A neutral Zr vacancy (site 1 of 2) in Zr4NbN5 [R-3m] (30-atom cell) was studied in HSE06, where its density of states N(E) averaged over approximately E_F ± 0.4 eV equals 0.265 states/eV per atom.

Within LAK, TaTiRu4Rh2Al4 [I4mm] (remark: doubtful: it includes the strain energy of another functional's geometry) is found to have an E_f of -0.88 eV atom⁻¹.

Within r2SCAN, the scandium aluminum indium nitride Sc4AlInN6 [Cmmm] (remark: doubtful: the cell and its end members may not have kept one structure) is found to have an E_mix (ref. Sc2InN3 and Sc2AlN3, both I4/mmm) of 21.80 meV/atom.

Si at the Ga position (Si_{Ga}) (site 2 of 2) in indium gallium telluride InGa4Te7 [Pmn21] (substituted fraction x = 1/8) was studied in WC, where its computed largest spacing between adjacent energy levels near the Fermi level equals 0.883 eV and its computed energy gap between occupied and unoccupied states equals 0.000 eV.

Within HSE12+SOC, SbSeCl [R-3m] is found to have a computed lowest direct bandgap of 1.486 eV and an orientationally averaged effective hole mass (harmonic average) of 1.138 m₀.

the yttrium scandium antimonide YSc3Sb4 [Cmmm] was studied in HSE06, where its density of states N(E) averaged over approximately E_F ± 0.4 eV equals 0.108 states/eV per atom.

Within optB88-vdW, Heusler HfPd2Sn (1 1 0) (11.5 Å thick film) is found to have a density of states N(E) averaged over approximately E_F ± 0.2 eV of 0.636 states/eV per atom.

Within SG4, a neutral missing Pd atom (V_{Pd}) (site 2 of 4) in LaPd9In2 intermetallic [P4/mmm] (24-atom host supercell) is found to have a density of states N(E) averaged over approximately E_F ± 0.4 eV of 0.619 states/eV per atom.

Within HSE06, the zirconium gold nitride Zr3AuN [Pm-3m] is found to have a VRH Poisson's ratio of 0.270, a longitudinal sound velocity v_l (polycrystalline) of 5.690 km s⁻¹, a S-wave velocity of the polycrystalline material of 3.196 km s⁻¹ and a θ_D from elastic constants of 408.4 K.

the chromium tin oxide CrSnO2 [P63/mmc] was studied in r2SCAN+rVV10 (remark: doubtful), where its density of states N(E) averaged over approximately E_F ± 0.4 eV equals 0.125 states/eV per atom.

BaGe3 [I4/mmm] was studied in PBEsol, where its density of states N(E) averaged over approximately E_F ± 0.4 eV equals 0.405 states/eV per atom.

Within PBEsol, S at the O position (S_{O}) in calcium nickel oxide CaNi3O4 [Pm-3n] (substituted fraction x = 1/16) is found to have a substitution energy of 2.66 eV.

Y2IrGa intermetallic [P4/mmm] was studied in TM, where its density of states N(E) averaged over approximately E_F ± 0.4 eV equals 0.503 states/eV per atom.

Within r2SCAN, Cs2UI5Br [I4mm] is found to have a magnetic moment per atom of 0.22 Bohr magnetons per atom.

Within PBEsol, a (100)-oriented film of Pd7In intermetallic (thickness ≈ 8 Å, Cd substituted for the outermost In) is found to have a work function Φ of 5.06 eV.

Nb3CoRh2 intermetallic [C2/m] was studied in PBEsol, where its volume per atom equals 14.8 Å^3/atom.

Within PBEsol, a (100) film of CuNb2O6 (about 11 Å thick (on the ordered crystal's own axes)) (remark: not the ground state) is found to have a VBM depth below vacuum of 5.70 eV.

A neutral Au vacancy in CaAu [Cmcm] (24-atom cell, Au-rich) was studied in r2SCAN+D3(BJ)-ATM+SOC (remark: doubtful: it includes the strain energy of another functional's geometry), where its defect formation energy equals 1.68 eV.

Within MS0, the (100) surface of AuAg2 [Immm] (7.1 Å film) (remark: doubtful: it includes the strain energy of another functional's geometry) is found to have a surface energy per unit area of 1.10 J/m2.

Within LDA, a neutral Cu vacancy (next to 4 Al, 3 Cu and 4 Ir) in Ir2Cu3Al3 [P3m1] (32-atom cell) is found to have a density of states N(E) averaged over approximately E_F ± 0.4 eV of 0.380 states/eV per atom.

Cl at the O position (Cl_{O}) (site 1 of 2) in magnesium iron tantalum oxide Mg2FeTaO6 [R3] (Cl doping level: 16.7%) was studied in PBEsol+SOC (remark: not the ground state), where its total spin magnetic moment of the cell equals 3.998 Bohr magnetons, its largest on-site spin moment equals 3.504 Bohr magnetons and its largest absolute orbital contribution to an atom's magnetic moment equals 0.097 Bohr magnetons.

Within r2SCAN+rVV10, neutral antisite Ti on the Ni sublattice (Ti_{Ni}) in hafnium titanium nickel germanide Hf2TiNi4Ge4 [Immm] (relative to the pure elements, supercell of 33 atoms) (remark: doubtful: it includes the strain energy of another functional's geometry) is found to have a defect formation energy of 1.57 eV.

Within PBEsol, Ca3NTe [R-3m] is found to have a density of states N(E) averaged over approximately E_F ± 0.4 eV of 0.424 states/eV per atom.

Within PBEsol, a neutral W vacancy in WRu4Al3 [I4/mmm] (32-atom cell) is found to have a density of states N(E) averaged over approximately E_F ± 0.4 eV of 0.645 states/eV per atom.